DFT results

We ran HISS on N on Si's site next to interstitial C in diamond cubic Si [Fd-3m] (net spin 0 μB at charge +1 and 1 μB at charge 0) (remark: other motions may carry the capture; the carrier changes its orbital on the way; such barriers missed their lab check, and real ones can be far lower) and found that its Marcus capture barrier (electron capture at charge +1) is 0.32 eV.
We ran r2SCAN on a nearest-neighbor $\mathrm{W_{Hf}}$–$\mathrm{H_{i}}$ pair in monoclinic hafnium oxide [P2$_1$/c, monoclinic] (μ$_{tot}$(q = -1) = 2 μB, μ$_{tot}$(q = -2) = 1 μB, q = -1 in a metastable atomic configuration) (remark: from an extrapolated curve; such barriers missed their lab check, and real ones can be far lower) and found that its Marcus capture barrier (electron capture at charge -1) is 0.15 eV.
We ran r2SCAN on a nearest-neighbor $\mathrm{C_{Si}}$–$\mathrm{Va_{O}}$ pair in alpha-quartz silica (μ$_{tot}$(q = -2) = 0 μB, μ$_{tot}$(q = -3) = 1 μB, q = -2 in a metastable atomic configuration) (remark: it has rearranged away from the named sites; an unsure charge correction; other motions may carry the capture; one vibration describes it poorly; from an extrapolated curve; such barriers missed their lab check, and real ones can be far lower) and found that its Marcus capture barrier (hole capture at charge -3) is 1.08 eV.
We ran HISS on a $\mathrm{Pd_{Cd}}$ center in zinc-blende cadmium telluride (spin magnetic moments of 2 and 1 μB in charge states 0 and -1, respectively) (remark: such barriers missed their lab check, and real ones can be far lower) and found that its Marcus capture barrier (electron capture at charge 0) is 0.88 eV and its Marcus capture barrier (hole capture at charge -1) is 0.33 eV.
When a nearest-neighbor $\mathrm{Si_{As}}$–$\mathrm{Va_{As}}$ pair in zinc-blende gallium arsenide [F-43m, cubic] (spin magnetic moments of 1 and 0 μB in charge states +1 and 0, respectively) is calculated with HSE06 (remark: one charge is never the lowest (negative U); other motions may carry the capture; one vibration describes it poorly; from an extrapolated curve; such barriers missed their lab check, and real ones can be far lower), the Marcus capture barrier (electron capture at charge +1) is 0.11 eV.
We ran HISS on a nearest-neighbor $\mathrm{F_{O}}$–$\mathrm{Va_{O}}$ pair in α-alumina [R-3c, rhombohedral] (μ$_{tot}$(q = +3) = 0 μB, μ$_{tot}$(q = +2) = 1 μB, q = +3 in a metastable atomic configuration) (remark: the pair isn't bound at some charges; such barriers missed their lab check, and real ones can be far lower) and found that its Marcus capture barrier (electron capture at charge +3) is 2.41 eV, its classical capture barrier from the configuration-coordinate curves (hole capture at charge +2) is 0.69 eV and its Marcus capture barrier (hole capture at charge +2) is 0.65 eV.